Simulation summary

[CHGNet 0.3.0+D3(BJ) (machine-learned potential)] phenacite-type germanium nitride, (0001)-oriented surface, 4.6 Å thick film: surface energy per unit area = 1.7 J/m2
[r2SCAN] trigonal EuCd2As2 (#164), (0001)-oriented surface, 7.1 Å thick film (remark: doubtful: it includes the strain energy of another functional's geometry): surface energy per unit area = 0.5 J/m2
[PBE] Cs2AgF4 (I4/mmm), (001) surface, 22.2 Å film: surface energy per unit area = 0.1 J/m2
[optB88-vdW] trigonal ordered Ga0.5Al0.5P (#156), (11-20)-oriented surface, 5.8 Å thick film (remark: doubtful: it includes the strain energy of another functional's geometry): surface energy per unit area = 1.0 J/m2
[PBEsol] tetragonal ZrCuSiP (#129), (100)-oriented surface, 3.6 Å thick film: surface energy per unit area = 1.8 J/m2
[PBEsol] orthorhombic RbCuBr3 (#60), (010)-oriented surface, 18.3 Å thick film (remark: not the ground state): surface energy per unit area = 0.1 J/m2
[PBE] TiNb2CN2 (P-3m1), (10-10) surface, 8.1 Å film: surface energy per unit area = 2.4 J/m2
[PBEsol] Sr2RuNbO6 (I4/m), (100) surface, 8.4 Å film: surface energy per unit area = 1.4 J/m2
[PBE] HfTiSe4 (P21/m), (010) surface, 7.7 Å film: surface energy per unit area = 0.4 J/m2
[PET-OMat-S (machine-learned potential)] rock-salt PbTe (Fm-3m), (001) surface, 16.1 Å film: surface energy per unit area = 0.1 J/m2
[PBE] orthorhombic Ga2AlAsSb2 (#44), (100)-oriented surface, 4.3 Å thick film: surface energy per unit area = 0.4 J/m2
[PBEsol] Ta2WCo9 (R-3m), (0001) surface, 6.1 Å film: surface energy per unit area = 3.2 J/m2
[PET-OMat-S+D3(BJ) (machine-learned potential)] rhombohedral InAlPAs (#160), (11-20)-oriented surface, 8.1 Å thick film: surface energy per unit area = 0.7 J/m2
[PBEsol] thortveitite-type indium germanate, (110)-oriented surface, 15.7 Å thick film: surface energy per unit area = 0.9 J/m2
[PBEsol] monoclinic Pt2AgCu4Al3 (#8), (010)-oriented surface, 8.4 Å thick film (remark: doubtful: it includes the strain energy of another functional's geometry): surface energy per unit area = 1.6 J/m2
[r2SCAN] trigonal Ge2SiC (#156), (11-20)-oriented surface, 3.5 Å thick film (remark: doubtful: it includes the strain energy of another functional's geometry): surface energy per unit area = 0.4 J/m2
[PET-OMAD-S (machine-learned potential)] B19 MoIr (Pmma), (001) surface, 9.6 Å film: surface energy per unit area = 2.7 J/m2
[PBE+D3(BJ)] GaAl3As3Sb (Cm), (010) surface, 8.1 Å film (remark: doubtful: it includes the strain energy of another functional's geometry): surface energy per unit area = 0.8 J/m2
[PBE] cubic MoCoSi (#216), (110)-oriented surface, 7.8 Å thick film: surface energy per unit area = 1.8 J/m2
[PBE] trigonal magnesium tin nitride (#156), (11-20)-oriented surface, 5.2 Å thick film: surface energy per unit area = 1.3 J/m2
[PBE] Ge2TeSe (R3m), (11-20) surface, 10.1 Å film (remark: doubtful: it includes the strain energy of another functional's geometry): surface energy per unit area = 0.3 J/m2
[PBEsol] monoclinic Fe4Ni (#12), (100)-oriented surface, 17.2 Å thick film: surface energy per unit area = 3.2 J/m2
[PBE] orthorhombic ordered NiSi0.5Ge0.5 (#26), (010)-oriented surface, 11.5 Å thick film: surface energy per unit area = 1.9 J/m2
[r2SCAN] orthorhombic nickel germanide (#62), (100)-oriented surface, 5.4 Å thick film (remark: doubtful: it includes the strain energy of another functional's geometry): surface energy per unit area = 1.7 J/m2